DFT results

When an antiparallel bilayer of CdI2-type ZnBr2 on HfSe2 in AbC BaC stacking (sites lettered from the bottom, anions in capitals, strained to a common lattice) is calculated with r2SCAN+rVV10 (remark: not checked against measurements; rough, as the fitted sliding curve is poor), the rigid-layer shear mode frequency is 11.5 cm⁻¹.
When a bilayer of BiTeCl (Te-Bi-Cl from the bottom) on BiTeCl (Cl-Bi-Te from the bottom) in AcB AcB stacking (sites lettered from the bottom, anions in capitals) is calculated with optB86b-vdW (remark: not checked against measurements), the rigid-layer shear mode frequency is 16.2 cm⁻¹ and the rigid-layer LBM frequency is 23.2 cm⁻¹.
We ran rev-vdW-DF2 on a bilayer of α-In2Se3-type Al2Se3 (fourfold side down) on α-In2Se3-type Al2Se3 (fourfold side up) in AcBbA CbBaC stacking (sites lettered from the bottom, anions in capitals) (remark: not checked against measurements) and found that its rigid-layer shear mode frequency is 13.8 cm⁻¹ and its rigid-layer LBM frequency is 25.6 cm⁻¹.
We ran optB86b-vdW on parallel-stacked bilayer CaI2 (AbC AbC) (sites lettered from the bottom, anions in capitals) (remark: not checked against measurements) and found that its rigid-layer shear mode frequency is 13.0 cm⁻¹ and its rigid-layer LBM frequency is 24.8 cm⁻¹.